First-principles data

Crystal, Case, Functional, Remark, Hf IAO charge (ground state) [e]
HfO2/SiO2 on Si0.75Ge0.25(001) strained to Si, Hf atom (bonded to 6 O at 1.92 to 2.32 Å; 0.2 Å into the amorphous SiO2 from the SiO2/HfO2 interface nearest the channel's upper face) in a stack, HSE06, one small model of the interface; the alloy is an ordered stand-in, 1.62
amorphous HfO2/amorphous InGa3Zn2O8 heterostructure, Hf atom (bonded to 6 O at 1.98 to 2.22 Å; 2.0 Å from the defect's centre; at the interface) at an O vacancy with added 2 H (charge +4; 1.0 Å into the amorphous HfO2 from the interface) in a stack, HSE06, one small model of the interface; includes a wider rearrangement of the stack; the passivant doesn't stay bonded at the defect, 1.54
amorphous HfO2/amorphous InGaZnO4 heterostructure, Hf atom (bonded to 6 O at 2.00 to 2.20 Å; 2.5 Å from the defect's centre; 4.9 Å into the amorphous HfO2 from the interface) at an O vacancy (charge +2; 3.3 Å into the amorphous HfO2 from the interface) in a stack, HSE06, one small model of the interface, 1.56
amorphous HfO2 on amorphous In3GaZn2O8, Hf atom (bonded to 6 O at 1.98 to 2.28 Å; 3.0 Å from the defect's centre; 1.7 Å into the amorphous HfO2 from the interface) at N on O's site with added H (charge +6; 1.2 Å into the amorphous In3GaZn2O8 from the interface) in a stack, HSE06, one small model of the interface; includes a wider rearrangement of the stack; atoms move off their sites, 1.61